DFT results

At the ωB97X-D3(BJ) level, gaseous GeS (name: germanium monosulfide) shows a R_Ge–S of 1.998 angstrom.
At the ωB97X-D3(BJ) level, gaseous Ge(SH)3⁺ (singlet, cation of: tris(sulfanyl)germanium) shows a germanium–sulfur distance (centre to ligand) of 2.124 angstrom and a S–Ge–S valence angle of 120 °.
At the B3LYP-D4/C-PCM level, the intermediate in the aqueous cleavage of the Ge-S bond of Ge(OH)3-SGeH3 (a cluster model of sulfur-passivated germanium) by F⁻ (3 further explicit waters, etchant at 1 mol/L, associative path; at this point: adduct) shows a Ge–S(leaving group) distance of 2.247 angstrom, a Ge-F bond length (entering group) of 1.915 angstrom and an angle subtended at the central atom by the added group and the leaving group of 93 °.
According to B3LYP-D4/C-PCM, the second transition state in the aqueous cleavage of the Ge-S bond of Ge(OH)3-SGeH3 (a cluster model of sulfur-passivated germanium) by HCl (3 further explicit waters, etchant at 1 mol/L, its parts already together, associative path; at this point: Ge-S breaks) has a Ge–S(leaving group) distance of 2.823 angstrom and a magnitude of the imaginary vibrational frequency of 63 1/cm.
At the B3LYP-D4/C-PCM level, the second transition state in the aqueous cleavage of the Ge-S bond of Ge(OH)3-SGeH3 (a cluster model of sulfur-passivated germanium) by HF with H3O⁺ (3 further explicit waters, etchant at 1 mol/L, its parts already together, associative path; at this point: H transfer) shows a Ge–S(leaving group) distance of 2.428 angstrom and a magnitude of the imaginary vibrational frequency of 535 1/cm.
At the B3LYP-D4/C-PCM level, the first transition state for Ge–S bond cleavage in GeH₂(OH)-SGeH₃ (GeS₂ cluster model) by HF in water (3 further explicit waters, etchant at 1 mol/L, associative path; at this point: Ge-F forms and 2 H transfers) shows a Ge–S(leaving group) distance of 2.355 angstrom, a magnitude of the imaginary vibrational frequency of 495 1/cm, a bond-forming Ge–F distance of 2.159 angstrom and a bond angle between the attacking and departing groups of 177 °.